According to optB88-vdW//r2SCAN+rVV10, the reaction C4H9S* + NH3 → BuSH + NH2* at a full inhibitor layer of butanethiol (bound by BuSH → C4H9S* + ½ H2; 6.1 per nm²) on bare W(110) slab (1.48 nm² cell) (remark: r2SCAN+rVV10 missed its lab check on layers' densities and losses; includes a rearrangement of the surface) has an activation barrier from the adsorbed state of 1.37 eV.
At the transition-state theory on HSE06-D3(BJ)//r2SCAN+rVV10 level, tricarbonyl(trimethylenemethane)ruthenium adsorbed on a full inhibitor layer of (dimethylamino)trimethylsilane (bound by SiMe3(NMe2) + H* → SiC3H9* + C2H7N; 3.3 per nm²), less one molecule per cell, on Si₀.₅Ge₀.₅(100) carrying OH on the Si and H on the Ge of each dimer, alternately on either side of the row (1.22 nm² cell, gas at 10 Pa) (remark: not checked against measurements; one random arrangement of the alloy; with estimated vibrations) shows a log10 θ_mol,eq (fractional, non-reactive) at 250 °C of -8.8.
At the transition-state theory on optB88-vdW//r2SCAN+rVV10 level, the reaction [C6H5O]* + Ru(EtCp)2 → EtCp* + [C6H5O]Ru(EtCp) (Ru(EtCp)2 = bis(ethylcyclopentadienyl)ruthenium) at a full inhibitor layer of phenol (bound by phenol + OH* → C6H5O* + H2O; 4.1 per nm²), less one molecule per cell, on a-SiO₂ with a surface OH coverage of 4.1 per nm² (1.45 nm² cell, gas at 10 Pa) (remark: not checked against measurements; from a constrained structure, not a true saddle; one patch of a glass that a learned potential made; the final products' energy is unknown; the slab has a lower form; with estimated vibrations) shows a lg(r_net / s⁻¹) per site, competing pathways excluded, T = 150 °C of -44.9, a lg(r_net / s⁻¹) per site, competing pathways excluded, T = 250 °C of -37.0 and a lg(r_net / s⁻¹) per site, competing pathways excluded, T = 350 °C of -31.6.
At the transition-state theory on rev-vdW-DF2//r2SCAN+rVV10 level, the reaction Ru(EtCp)2 → C14H17Ru* + H* (by C-H scission; Ru(EtCp)2 = bis(ethylcyclopentadienyl)ruthenium) at a full inhibitor layer of 3-hexyne (bound by hexyne + H* → C6H11*; 2.7 per nm²) on amorphous MoO₃, OH coverage 4.1 nm⁻² (native MoOx model) (1.46 nm² cell, gas at 10 Pa) (remark: not checked against measurements; a higher saddle may lie on the way; its electronic state is in doubt; no saddle was found; one patch of a glass that a learned potential made; the product can fall back, so it assumes a further step that takes 1 s; the products lie above the transition state; with estimated vibrations) shows a lg(r_net / s⁻¹) per site, competing pathways excluded, T = 150 °C of -15.6, a lg(r_net / s⁻¹) per site, competing pathways excluded, T = 250 °C of -15.3 and a lg(r_net / s⁻¹) per site, competing pathways excluded, T = 350 °C of -15.0.